Computed values

According to rev-vdW-DF2//r²SCAN+rVV10, (2,4-dimethylpentadienyl)(ethylcyclopentadienyl)ruthenium adsorbed on a full inhibitor layer of butanal (bound by butanal → C4H7O* + ½ H2; 5.6 per nm²), less one molecule per cell, on clean TiN(100) (surface cell area 1.78 nm²) (remark: not checked against measurements) has a molecular adsorption energy, E(surface + molecule) − E(surface) − E(molecule) of -0.58 eV. According to r2SCAN, Si-for-Al substitution at the Σ5 (310)[001] symmetric tilt grain boundary in RhAl of CsCl type (replacing the least crowded aluminum atom, one solute atom for every 0.84 nm²) (remark: not checked against measurements) has an energy change on moving the solute from a substitutional site in bulk RhAl to the segregation site of -0.18 eV. At the ωB97X-D3(BJ) level, gaseous ZnCl(iPr-amd)⁻ (doublet, anion of: chloro(N,N'-diisopropylacetamidinato)zinc) shows a Hirshfeld charge on Zn of 0.07 e, a Hirshfeld charge on Cl of -0.51 e, a Hirshfeld charge on the N,N'-diisopropylacetamidinato ligand of -0.56 e, a Hirshfeld spin population on the Zn atom of 0.78, a Hirshfeld spin population on the Cl atom of 0.07 and a Hirshfeld spin population on the N,N'-diisopropylacetamidinato ligand of 0.15. According to HISS, a molecule of O2 occupying an interstice in an amorphous oxide of In and Ga in the atomic ratio 1:2 (remark: a learned potential made the glass; not checked against measurements, and a related check on crystals missed) has a s.d. of the 0/-2 charge transition level (CTL) among sites beside voids of 0.21 eV, a s.d. of the 0/-1 charge transition level (CTL) among sites beside voids of 0.36 eV and a s.d. of the -1/-2 charge transition level (CTL) among sites beside voids of 0.24 eV. According to r2SCAN, an O atom (bonded to 2 Ga and 1 Zn; 3.08 Å from the defect) at an O vacancy holding two H (charge 0; as two H on metals; the missing O was bonded to 1 In, 1 Ga and 1 Zn; nearest metals Zn at 2.6 Å, In at 2.6 Å, Ga at 2.7 Å, Zn at 2.9 Å and Zn at 3.2 Å) in amorphous InGaZnO4 with a low mass density of 5.53 g cm⁻³ (remark: such values missed their lab check; a learned potential made the glass) has a nuclear quadrupole coupling constant C_Q of ¹⁷O of 5.19 MHz and an EFG asymmetry parameter η of 0.82. According to HSE06 on r²SCAN+rVV10 geometries, the 8-formula-unit SrTiO3 perovskite supercell with 4 Y substituted for Sr and 4 Al for Ti (single SQS, relaxed to zero stress) (remark: not checked against measurements) has an E_form from 0.5 perovskite-type SrTiO3 and 0.5 perovskite-type YAlO3 of 233.4 meV per formula unit. According to HSE06 on r²SCAN geometries, an O atom (bonded to 2 In and 1 Ga; 2.83 Å from the defect) at an O vacancy (charge 0; the missing O was bonded to 1 In and 2 Ga; nearest metals Ga at 1.5 Å, Ga at 1.6 Å, In at 2.3 Å, In at 3.5 Å and Ga at 3.6 Å) in amorphous In-Ga oxide (In:Ga = 1:1) (remark: such values missed their lab check; a learned potential made the glass; includes a lasting rearrangement of the glass) has a nuclear quadrupole coupling constant C_Q of ¹⁷O of 6.08 MHz. At the transition-state theory on r²SCAN+rVV10 level, MoO2Cl2 adsorbed on a full inhibitor layer of (diethylamino)trimethylsilane (bound by SiMe3(NEt2) + H* → SiC3H9* + C4H11N; 2.8 per nm²), less one molecule per cell, on amorphous SiO2 with 4.1 OH per 100 Å² of surface (surface cell area 1.45 nm²) (remark: not checked against measurements; one patch of a glass that a learned potential made; the slab has a lower form; with estimated vibrations) shows a log10 of the molecular desorption rate constant in s⁻¹ at 250 °C of 12.0. According to r²SCAN+rVV10 on rescaled rev-vdW-DF2 geometries, S substituting for one Si atom at a depth of 1.4 Å in Si-terminated RhSi(011) (MnP structure) (indexed with b < a < c, S off-site after relaxation) (remark: the same calculation in rev-vdW-DF2 missed its lab check on pure metals) has a formation energy of substitutional S on the Si site relative to H2S(g) − H2(g) and Si(s) of 0.71 eV. At the r2SCAN level, substitutional In on the Si site at the 30° Shockley partial dislocation in Si (elemental silicon) (space group Fd-3m, no. 227) (Burgers vector 1/6⟨112⟩, line along ⟨110⟩, glide plane (111), core structure: glide set, with its core atoms paired along the line, one defect per 15.4 Å of line) (remark: this method missed its lab check) shows a segregation energy to the dislocation for charge state -1, sign chosen so that positive means attraction of 0.50 eV and a segregation energy to the dislocation for charge state 0, sign chosen so that positive means attraction of 0.65 eV. According to LAK, YAg2 (space group I4/mmm) (r2SCAN structure) has a mean Fermi velocity vF of 6.92 ×10⁵ m/s. At the PW6B95-D3(BJ)//ωB97X-D3(BJ) level, the gas-phase protolysis Co(acac)2 + HCl → Co(acac)Cl + Hacac (Hacac: acetylacetone (enol), acac: acetylacetonate) (remark: the same calculation in ωB97M-V missed its lab check on activation energies; the saddle lies below the separated products) shows an enthalpy of activation at 298 K relative to the separated reactants on the quartet path of 5.7 kJ/mol.